Computed values

ordered Ge0.875Si0.125 [R3m] by GGA-PBE → unit cell dimension a 4.053 angstrom, c-axis lattice parameter 39.62 angstrom